Task: estimate the PBEsol on rescaled r²SCAN geometries result for H trapped at a vacancy of Si in CoSi2 (space group Fm-3m, #225) (hydrogen with 1 Si and 2 Co in its coordination shell) (remark: not checked against measurements).
Answer: binding energy of interstitial H to the vacancy (positive if they attract, without zero-point energy) 0.81 eV and binding energy of interstitial H to the vacancy (positive if they attract, with zero-point energy from r2SCAN) 0.86 eV